Computed values

GGA-PBEsol predicts that Co2PtNi3 (P3m1) has a DOS within ~0.4 eV of EF of 1.282 states/eV per atom, a spin polarisation of the electronic states near the Fermi level of -65.92 % and a largest atomic spin magnetic moment of 1.773 μB.
vdW-DF3-opt2 gives PtCoO2 (R-3m) a DOS within ~0.4 eV of EF of 0.225 states/eV per atom.
GGA-PBEsol gives Sc4RuCuAgGa (R3m) (1 + 1 superlattice) a DOS within ~0.4 eV of EF of 0.613 states/eV per atom.
HSE predicts that In3Ga3As2Sb4 (C222) ((1,1) superlattice) has a DOS within ~0.4 eV of EF of 0.340 states/eV per atom.
r²SCAN gives Li4ReWS6 (R-3) ((1,1) superlattice) a DOS within ~0.4 eV of EF of 0.479 states/eV per atom.
HSE predicts that InSnCu2 (P-3m1) (4 + 4 superlattice) has a DOS within ~0.4 eV of EF of 0.308 states/eV per atom.
MVS predicts that HfTaW2Si2 (Fmm2) has a DOS within ~0.4 eV of EF of 0.581 states/eV per atom.
HSE gives Ca2LaGeN (P4/mmm) a DOS within ~0.4 eV of EF of 0.041 states/eV per atom.
N12-SX predicts that Nb5RuGe2 (P-4m2) has a DOS within ~0.4 eV of EF of 0.309 states/eV per atom.
LDA gives IrAl2 (Fm-3m) a DOS within ~0.4 eV of EF of 0.410 states/eV per atom.
TASK gives Sr2AgHgBi2 (P3m1) ((2,2) superlattice) a DOS within ~0.4 eV of EF of 0.214 states/eV per atom.
r²SCAN gives Co8N (Fm-3m) a DOS within ~0.4 eV of EF of 0.853 states/eV per atom, a spin polarisation of the electronic states near the Fermi level of -69.99 % and a largest atomic spin magnetic moment of 2.054 μB.
vdW-DF-cx gives V2RuPt (Pmmm) ((2,2) superlattice) a DOS within ~0.4 eV of EF of 1.130 states/eV per atom.
LAK predicts that SrNiCu2 (R3m) has a DOS within ~0.4 eV of EF of 0.504 states/eV per atom.
r2SCAN+rVV10 gives Pd2NiPtSi2 (P21/m) ((4,4) superlattice) (remark: doubtful: the k-mesh, or the interpolation on it, may be too coarse) a DOS within ~0.4 eV of EF of 0.208 states/eV per atom.
r²SCAN predicts that Ta2NiIrP2 (Pmn21) ((2,2) superlattice) has a DOS within ~0.4 eV of EF of 0.495 states/eV per atom.
v2-sregTM predicts that CdTeSe2 (C2/m) has a DOS within ~0.4 eV of EF of 0.141 states/eV per atom.
SG4 predicts that Hf2TaWSi2 (Pmn21) (2 + 2 superlattice) has a DOS within ~0.4 eV of EF of 0.266 states/eV per atom.
GGA-PBEsol predicts that Na2TiAlTe4 (P-3m1) ((2,2) superlattice) has a DOS within ~0.4 eV of EF of 0.373 states/eV per atom, a spin polarisation of the electronic states near the Fermi level of 49.85 % and a largest atomic spin magnetic moment of 0.653 μB.
MGGAC predicts that Eu2Zn4Si3Ge (Amm2) has a DOS within ~0.4 eV of EF of 0.430 states/eV per atom, a spin polarisation of the electronic states near the Fermi level of 59.62 % and a largest atomic spin magnetic moment of 6.544 μB.
r2SCAN+SOC predicts that Mo2RuPtSi2 (P21/c) (2 + 2 superlattice) has a DOS within ~0.4 eV of EF of 0.706 states/eV per atom.
OFR2 gives SmOBr (P4/nmm) (remark: doubtful: the average over energy may be far from the value at the Fermi level itself, and can even change the other way) a DOS within ~0.4 eV of EF of 1.353 states/eV per atom.
r²SCAN gives InBi (P2/m) ((3,3) superlattice) (remark: doubtful) a DOS within ~0.4 eV of EF of 0.424 states/eV per atom.
GGA-PBEsol gives AgAuIn4 (P4/nbm) (1 + 1 superlattice) (remark: doubtful) a DOS within ~0.4 eV of EF of 0.348 states/eV per atom.